Computed values

non-crystalline silicon oxycarbide containing 9 atom % C but no H (simulation cell Si42C10O64), one HF molecule, guest in the most stable position of one cell, its centre 2.61 Å from the nearest atom of the empty glass, nearest guest–host pair H–O at 1.69 Å | r2SCAN on r2SCAN+rVV10 geometries (remark: not checked against measurements; the glass is a bond-switching model; for the intact gas, which may also react with the glass) | solution energy (from the free gas, negative if bound): -0.38 eV
H-passivated Si(100)-(2×1), each dimer atom bonded to one H, reaction Si-H* + SiH3(NiPr2) → Si-SiH3* + HNiPr2 (ligand exchange on a hydrogen-ended surface), 1.18 nm² simulation cell | r2SCAN+rVV10 | zero-point correction to the activation barrier (from the adsorbed state): 0.09 eV | zero-point correction to the transition-state energy (relative to the separated reactants): 0.10 eV | zero-point correction to the adsorption energy before reaction: 0.01 eV | zero-point correction to the reaction energy (from the separated reactants to the separated products): 0.07 eV
the reaction AlH3Cl* + ScCl2* → AlH2Cl* + ScHCl2* on Al/Sc-terminated Al3Sc(111) | harmonic transition-state theory on rev-vdW-DF2 (remark: this method missed its lab check on barriers; the barrier may be too low, as DFT didn't follow the whole path) | log10 of the backward rate constant in s⁻¹ (300 °C, per site at unit coverages): 10.3
gas-phase ligand exchange Ir(acac)(CO)2 + SiH3N(CH3)2 → Ir(N(CH3)2)(CO)2 + SiH3OC(CH3)(CHC(CH3)(O)), acac: acetylacetonate | r2SCAN-D4//ωB97X-D3(BJ) (remark: not checked against measurements; a far lower saddle may exist) | transition-state enthalpy at 298 K (relative to the separated reactants, singlet path, step 2 of 2): 71.4 kJ/mol
InGaZnO4 with an amorphous structure, In atom (bonded to 5 O; 3.78 Å from the defect) at an O vacancy holding one H (charge +1; as H on metal; the missing O was bonded to 2 In and 1 Ga; nearest metals Ga at 1.9 Å, In at 2.1 Å, In at 2.7 Å, In at 3.5 Å and In at 3.6 Å) | DFT (r2SCAN) (remark: not checked against measurements; a learned potential made the glass; without the cell's charged background, about 0.2 eV higher per unit of positive charge; with the core hole its sign may differ) | initial-state In 1s binding-energy shift (relative to its element's mean in the defect-free film): 0.28 eV | initial-state In 1s binding-energy shift (relative to the same atom without the defect): 0.08 eV
an isolated pair of neutral Ar and Kr atoms, lowest electronic state found, spin-unrestricted | scalar-relativistic r2SCAN | expectation value of S² (0.5 Å apart): 2.01 | expectation value of S² (0.6 Å apart): 2.00 | expectation value of S² (0.7 Å apart): 2.00 | expectation value of S² (0.8 Å apart): 2.00 | expectation value of S² (0.9 Å apart): 2.00 | expectation value of S² (1 Å apart): 2.00
BF3 on amorphous Si3N4 bearing NH2 and NH at 4.3 and 4.3 per nm², respectively, molecular adsorption, coverage 0.86 nm⁻² | RPBE-D3//r2SCAN+rVV10 (remark: not checked against measurements; one small patch, and a learned potential made the glass; the surface is metastable, as it has a lower form) | adsorption energy (negative if bound): -1.44 eV
reaction Al(hfac)I* → AlI* + hfac* on Al-terminated θ-CuAl2(001), hfac: hexafluoroacetylacetonate | harmonic transition-state theory on rev-vdW-DF2 (remark: this method missed its lab check on barriers; the surface itself rearranges; the saddle has no imaginary mode on a rigid slab) | log10 of the backward rate constant in s⁻¹ (300 °C, per site at unit coverages): 8.2
amorphous phase of In-Ga-Zn-O with 4:1:1 cation stoichiometry, O atom (bonded to 3 In and 1 Zn; 3.85 Å from the defect) at an O vacancy holding one H (charge -1; as H on metal; the missing O was bonded to 1 In and 2 Ga; nearest metals Zn at 1.7 Å, In at 1.8 Å, In at 2.3 Å, In at 2.4 Å and Ga at 3.5 Å) | DFT (r2SCAN) (remark: such values missed their lab check; a learned potential made the glass; metals trap two of the electrons, and in HSE06 such forms are almost never as stable as charge +1) | quadrupole coupling C_Q of ¹⁷O: -2.17 MHz | field-gradient asymmetry η: 0.72
Ir(111), with a quarter layer of O in fcc hollows (2×2), C atom (in C6H15O3Si; bonded to 2 H, O and C; C-O 1.42 Å, C-C 1.51 Å; one of 2 alike) of reacted Si(OEt)4 (split into C6H15O3Si (on Ir and O) and C2H5O (on Ir)), coverage 0.98 per nm² | r2SCAN on r2SCAN+rVV10 geometries (remark: other products may be lower) | Bader charge of C (ground state): 0.50 e | Bader charge of C (with the core hole, counting its charge): -0.56 e | adsorbate's gain of Bader electrons with the core hole (which overstates the charge transfer): 0.39 | range of the initial-state C 1s shifts over the like atoms (highest less lowest): 0.15 eV
elementary step MoOCl* + * → MoO* + Cl* on Mo(111) | harmonic transition-state theory on RPBE//rev-vdW-DF2 | log10 of the forward rate constant in s⁻¹ (200 °C): 9.7 | log10 of the forward rate constant in s⁻¹ (300 °C): 10.2 | log10 of the forward rate constant in s⁻¹ (400 °C): 10.6 | log10 of the backward rate constant in s⁻¹ (300 °C, per site at unit coverages): 9.5
α-quartz silica (P3_221, trigonal), phosphorus-for-oxygen substitution (P_O), 0 charge state, S = 1/2, symmetry close to C1 | DD-PBE0 on HSE06 geometries | net spin on all the O atoms: 0.15 electrons | net spin on all the P atoms: 0.80 electrons | net spin on all the Si atoms: 0.04 electrons
vapor-phase HfF2(OH) splitting into neutral HfF2 and OH fragments | B2GP-PLYP-D3(BJ)//ωB97X-D3(BJ) (remark: not checked against measurements; the spin-orbit correction may lower a closed shell slightly too much) | bond dissociation energy at 0 K: 5.57 eV
dissociative electron attachment to gas-phase Ga(O)H yielding GaH⁻ + O | r2SCAN-D4//ωB97X-D3(BJ) (remark: not checked against measurements) | thermochemical threshold energy at 0 K: 4.26 eV
gaseous Ta(OEt)2, name: diethoxotantalum | ωB97M-V//ωB97X-D3(BJ) (remark: a ground state's spin is unsure) | ground-state spin multiplicity: 2
atomic H adsorbed on Ru(10-15) precovered with 1.8 PhEt per nm², 1.69 nm² cell, PhEt: ethylbenzene | r2SCAN+rVV10//rev-vdW-DF2 (remark: the same calculation in rev-vdW-DF2 missed its lab check on clean surfaces) | formation energy (against H2(g)): -0.76 eV